Computed values

Y3GaSe2 (Immm)
functional: HSE06
remark: doubtful: it includes the strain energy of another functional's geometry
enthalpy of formation: -1.63 eV/atom

CuBeSeTe (Cc)
functional: vdW-DF-cx
remark: doubtful: it includes the strain energy of another functional's geometry
enthalpy of formation: -0.25 eV/atom

WYN3 (C2/c)
functional: PBEsol
enthalpy of formation: -1.09 eV/atom

BiAgSr (Pnma)
functional: PBEsol
enthalpy of formation: -0.62 eV/atom

ScIn2Se4 (R-3m)
functional: LDA
remark: doubtful: it includes the strain energy of another functional's geometry
enthalpy of formation: -0.84 eV/atom

ZnRh2Y2 (C2/c)
functional: HSE06
remark: doubtful: it includes the strain energy of another functional's geometry
enthalpy of formation: -0.90 eV/atom

WNbTaSi6 (Fmm2)
functional: MACE-MPA-0 (machine-learned potential)
enthalpy of formation: -0.43 eV/atom

HfBaAs2O8 (C2/m)
functional: HSE06
enthalpy of formation: -2.36 eV/atom